DFT results

Formula  Space group  Method  Result  experimental value
TaIr₄Al₅  P4/mmm  r²SCAN  ΔHf -0.89 eV per atom  -
MoFeIr₂  I-4m2  PBEsol  Debye temperature from elastic wave velocities 468.0 K  -
Rb4TeHI  I4mm  PET-MAD-S 1.6+D3(BJ) (machine-learned potential)  G_VRH 7.46 GPa; Young's modulus E in the Hill approximation 18.83 GPa; elastic stiffness coefficient c11 23.80 GPa; elastic stiffness coefficient c12 4.77 GPa; elastic stiffness coefficient c13 8.93 GPa; elastic stiffness coefficient c33 27.23 GPa  -
ramsdellite TiO2  Pnma  HSE06  calculated band gap 4.14 eV  TiO2 (anatase, I41/amd): band gap 3.2 eV (bulk value)